formula	symmetry	case	functional	remark	result
CdHg3TeSe3	Cm	-	HISS	-	directionally averaged hole effective mass (harmonic mean) 0.112 m_e; ΔE_mix vs. I-42m CdHg3Se4 and I-42m CdHg3Te4 7.910 meV per atom
Ca3SSe2	P-3m1	-	PET-OMat-S+D3(BJ) (machine-learned potential)	-	bulk modulus B0 54 GPa
GaAl4P5	R3m	on the lattice of GaAl4As5	DFT-HSE06	-	theoretical minimum direct band gap 2.478 eV
Ir4Cu	I4/m	-	WC	-	density of states within about 0.4 eV of the Fermi energy 0.939 states/eV per atom
MoNi5	P-62m	-	DFT-HSE06	without LO-TO splitting	highest optical phonon frequency at Γ 292 cm⁻¹
Ta2WCo	Fm-3m	-	AM05	-	minimum optical phonon frequency ω_min at the Γ point (imaginary modes negative) 155.3 cm⁻¹
In3B3AlAs7	R3m	-	MACE-MPA-0 (machine-learned potential)	-	Hill-averaged shear modulus GH 20.76 GPa; Hill-averaged Young's modulus 56.33 GPa; elastic modulus C11 93.97 GPa; elastic modulus C12 47.94 GPa; elastic modulus C13 47.05 GPa; elastic modulus C33 120.5 GPa
CsKAs2O4	C2	in the CsKSb2O4 lattice	r2SCANh	-	theoretical band gap 3.5 eV
Zr2Pt3Al	R-3m	-	DFT-PBEsol	-	density of states within about 0.2 eV of the Fermi energy 1.082 states/eV per atom; Hill-averaged shear modulus GH 81.97 GPa; Hill-averaged Young's modulus 217.0 GPa; elastic modulus C11 391.0 GPa; elastic modulus C12 127.1 GPa; elastic modulus C13 114.1 GPa
RbFeTe2	C2/c	-	DFT-HSE06	-	heat of formation -0.7 eV atom⁻¹
Li2ClBr	P-4m2	at 1 GPa	DFT-r2SCAN	-	minimum optical phonon frequency ω_min at the Γ point (imaginary modes negative) 87.58 cm⁻¹; average high-frequency dielectric constant 2.579; mean long-wavelength refractive index 1.606; birefringence n∥ − n⊥ relative to the optic axis -0.001
Pb4Cd2Se5Te	P-3m1	-0.75% (0001) biaxial strain	DFT-r2SCAN	without LO-TO splitting	highest optical phonon frequency at Γ 157 cm⁻¹
InTe	Immm	-	DFT-PBEsol	-	highest Gamma-point phonon wavenumber of the calculated cell 161.2 cm⁻¹
YCuSn	P63mc	-	DFT-HSE06	without LO-TO splitting	highest optical phonon frequency at Γ 198 cm⁻¹
SrPbWMoO8	I-4	on the lattice of BaSrWMoO8	HSE06+BSE	-	binding energy of the lowest zero-momentum exciton 1.331 eV; photon energy of the first optically allowed exciton resonance 3.718 eV; refractive index at λ = 589 nm from the Bethe–Salpeter equation 2.188
In4AlN5	Imm2	ε_[010] = -1.2%, uniaxial	SevenNet-l3i5 (machine-learned potential)	without LO-TO splitting	highest optical phonon frequency at Γ 658 cm⁻¹
GaAlTe3	R3c	-	DFT-r2SCAN	-	ρ_calc 5.802 g/cm^3; mean NN distance 2.763 Å; unit-cell parameter a 7.049 Å; lattice parameter c 19.14 Å; mean Te-site bond distance (CN = 4) 2.823 Å
Zr2CuHg	P4/mmm	-	PET-OMat-S (machine-learned potential)	-	bulk modulus B0 105 GPa
BaSrAg2Se3	Cm	-	DFT-r2SCAN	-	V/N 27 Å³ per atom
AlB4P5	R3m	-	DFT-r2SCAN	without LO-TO splitting	highest optical phonon frequency at Γ 793 cm⁻¹
SeO2	Aea2	-	HSE06+D3(BJ)	-	theoretical band gap 2.7 eV
LaMn2Al2C	P4/mmm	-	DFT-PBEsol	-	net magnetic moment μ 0.3 μ_B/atom
Li2V2Se5S	P1	-	DFT-r2SCAN	-	V/N 25 Å³ per atom
CdMgPt2Al	I-4m2	-	DFT-PBEsol	-	heat of formation -0.5 eV atom⁻¹